Simulation summary

PBE+D3(BJ) run on SnPtSe4 (C2/c), sheet, 2 layers finished: CBM depth below vacuum = 4.55 eV